{"formula": "Mo3Al2C", "sg": "P4132", "xc": "r2SCAN+rVV10", "electronic density of states near the Fermi level (within about 0.4 eV) [states/eV per atom]": 0.622}
{"formula": "Fe3Pt4PdNi4", "sg": "Pm, #6", "xc": "DFT-HSE06", "electronic density of states near the Fermi level (within about 0.4 eV) [states/eV per atom]": 0.283, "spin polarisation near the Fermi level [%]": -29.12, "maximum site-projected spin moment [μ_B]": 3.694}
{"formula": "BiIO4", "sg": "Pca21, #29", "case": "P-on-O substitution (P_O) (site 2 of 4), substitution level 1/16", "xc": "r2SCAN+D3(BJ)", "substitution energy E_sub [eV]": 4.64}
{"formula": "Ti2Co3Si(10-10) surface", "sg": "P63/mmc, #194", "case": "12.4 Å thick film", "xc": "HISS", "remark": "doubtful: the run may have ended in a false, metastable or unconverged electronic or spin state", "E_vac − EF [eV]": 4.34}
{"formula": "Cd2Sn2AsSb3", "sg": "C2, #5", "case": "Al-on-Cd substitution (Al_Cd), substitution level 1/8", "xc": "DFT-HSE06", "remark": "doubtful", "substitution energy E_sub [eV]": 0.29}
{"formula": "Al6PAs3Sb2", "sg": "Pm, #6", "xc": "DFT-r2SCAN", "formation energy from the elements [eV/atom]": -0.49}
{"formula": "Chevrel-phase Mo3S4", "case": "F-on-S substitution (F_S) (4-fold site), substitution level 1/16", "xc": "SCAN+rVV10", "calculated widest DOS gap near the Fermi level EF [eV]": 0.565, "calculated HOMO-LUMO energy gap ΔEHL [eV]": 0.000, "measured": "undoped Mo3S4 (Mo6PbS8 type, R-3): band gap 0 eV (a metal, no gap)"}
{"formula": "Cu3Ru3Ir2", "sg": "P-3m1, #164", "xc": "OFR2", "electronic density of states near the Fermi level (within about 0.4 eV) [states/eV per atom]": 0.843}
{"formula": "CaV2O5", "sg": "P21/m, #11", "case": "Bi-on-Ca substitution (Bi_Ca), substitution level 1/4", "xc": "CAM-B3LYP", "calculated HOMO-LUMO energy gap ΔEHL [eV]": 2.384, "total magnetization of the cell [μ_B]": 1, "maximum site-projected spin moment [μ_B]": 1.139}
{"formula": "RhPtSi", "sg": "F-43m, #216", "case": "neutral Si vacancy defect (Vac_Si), 48-atom cell, chemical potentials of the pure elements", "xc": "WC", "remark": "doubtful: it includes the strain energy of another functional's geometry", "defect formation enthalpy ΔHf [eV]": 4.94}
{"formula": "AuIn2SnBi", "sg": "P3m1", "case": "(11-20) surface, 6.8 Å film", "xc": "DFT-PBEsol", "electronic density of states near the Fermi level (within about 0.2 eV) [states/eV per atom]": 0.396}
{"formula": "cation-ordered rock-salt lithium orthoniobate", "case": "Zn-on-Nb substitution (Zn_Nb), substitution level 1/4", "xc": "RS-DDH", "calculated widest DOS gap near the Fermi level EF [eV]": 3.111, "calculated HOMO-LUMO energy gap ΔEHL [eV]": 0.000, "total magnetization of the cell [μ_B]": 3, "maximum site-projected spin moment [μ_B]": 0.635}
{"formula": "HCrO2", "sg": "Pc", "case": "Ni substituting for Cr, 1 in 12", "xc": "DFT-PBEsol", "lattice parameter along the a axis [Å]": 2.877, "b-axis lattice constant [Å]": 4.316, "c-axis lattice parameter [Å]": 5.633, "average bond length at the dopant site (6 nearest neighbors) [Å]": 2.017, "ΔV/V (per-atom volumes) [%]": -0.301}
{"formula": "PdSe2 (palladium diselenide)", "sg": "Pa-3, #205", "case": "W-on-Pd substitution (W_Pd), substitution level 1/8", "xc": "MACE-MPA-0 (machine-learned potential)", "substitution energy E_sub [eV]": 0.80}
{"formula": "HfTaW2Si2", "sg": "Fmm2, #42", "case": "Ti-on-W substitution (Ti_W), x_Ti = 12.5%", "xc": "DFT-HSE06", "electronic density of states near the Fermi level (within about 0.4 eV) [states/eV per atom]": 0.486}
{"formula": "InSbSe", "sg": "Cm, #8", "case": "sheet, 2-layer slab", "xc": "HSE06+D3", "average nearest-neighbor distance ⟨dNN⟩ [Å]": 2.694, "out-of-plane distance between the outermost atoms [Å]": 11.64, "average layer-to-layer distance [Å]": 7.408}
{"formula": "Sr2V2O7 (strontium pyrovanadate)", "sg": "P-1, #2", "case": "neutral interstitial Sr (Sr_i), supercell size: 44 atoms", "xc": "r2SCAN+D3(BJ)", "total magnetization of the cell [μ_B]": 1.998, "maximum site-projected spin moment [μ_B]": 0.748}
{"formula": "Mg3Y3Pd2Au", "sg": "P-62m", "case": "(10-10) surface, 12.9 Å film", "xc": "DFT-PBEsol", "E_surf [J/m²]": 1.26}
{"formula": "Hf3PtS8", "case": "neutral S vacancy defect (Vac_S) (site 2 of 4) in a sheet, supercell size: 36 atoms", "xc": "DFT (LDA)", "ionization potential [eV]": 5.88}
{"formula": "WTi2C2Si", "sg": "P3m1", "xc": "r2SCAN+rVV10", "electronic density of states near the Fermi level (within about 0.4 eV) [states/eV per atom]": 0.373}
{"formula": "ScSi2 (scandium disilicide)", "sg": "C2/c, #15", "case": "Hf-on-Sc substitution (Hf_Sc), substitution level 1/16", "xc": "DFT-HSE06", "substitution energy E_sub [eV]": -0.37}
{"formula": "TiTa2Ru5Al2", "sg": "P4/mmm, #123", "xc": "rev-vdW-DF2", "remark": "doubtful: it includes the strain energy of another functional's geometry", "formation energy from the elements [eV/atom]": -0.62}
{"formula": "ScGe3", "sg": "Cmcm", "case": "(001) surface, 3.8 Å film", "xc": "DFT-r2SCAN", "electronic density of states near the Fermi level (within about 0.2 eV) [states/eV per atom]": 0.236}
{"formula": "SrCaAuAl", "sg": "Amm2, #38", "xc": "MACE-MPA-0 (machine-learned potential)", "V/N [Å3/atom]": 29.7}
{"formula": "RuRh2Al3", "sg": "P4/mmm, #123", "case": "neutral Rh on the Ru site (Rh_Ru), supercell size: 24 atoms", "xc": "TPSS", "electronic density of states near the Fermi level (within about 0.4 eV) [states/eV per atom]": 0.233}
{"formula": "TiSn2Pt2Se10", "sg": "C2/m, #12", "xc": "optPBE-vdW", "remark": "doubtful: it includes the strain energy of another functional's geometry", "formation energy from the elements [eV/atom]": -0.48}
{"formula": "SrCo4Ge6(001) surface", "sg": "I-42m, #121", "case": "4.3 Å thick film", "xc": "SevenNet-0 (machine-learned potential)", "E_surf [J/m²]": 0.83}
{"formula": "FePdNi4(110) surface", "sg": "C2/m, #12", "case": "12.8 Å thick film", "xc": "DFT (LDA)", "net magnetization [Bohr magnetons per atom]": 0.95}
{"formula": "HfSnPtSe6", "sg": "Cm, #8", "case": "sheet, 2-layer slab", "xc": "HSE06+D3", "average nearest-neighbor distance ⟨dNN⟩ [Å]": 2.573, "out-of-plane distance between the outermost atoms [Å]": 9.469, "average layer-to-layer distance [Å]": 6.295}
{"formula": "Ba8Au2P", "sg": "C2/m, #12", "xc": "DFT-HSE06", "remark": "doubtful: it includes the strain energy of another functional's geometry", "formation energy from the elements [eV/atom]": -0.49}
{"formula": "Bi2Se3O10", "sg": "C2/c, #15", "case": "Sb-on-Se substitution (Sb_Se) (3-fold site), substitution level 1/6", "xc": "r2SCAN+D3(BJ)-ATM", "total magnetization of the cell [μ_B]": 1, "maximum site-projected spin moment [μ_B]": 0.154}
{"formula": "Na4C4P3N", "sg": "Fmm2", "xc": "optB88-vdW", "remark": "doubtful: it includes the strain energy of another functional's geometry", "formation energy from the elements [eV/atom]": 0.30}